A Ga atom (bonded to 6 O; 3.05 Å from the defect) at interstitial H (charge -1; as H on metal; nearest metals In at 1.8 Å, In at 1.8 Å, Ga at 2.7 Å, Ga at 3.1 Å and In at 3.2 Å) in glassy InGaZnO4 was studied in LAK on r2SCAN geometries (remark: such values missed their lab check; a learned potential made the glass; usually not the lowest form at this charge), where its ⁷¹Ga quadrupolar coupling constant C_Q equals -18.0 MHz.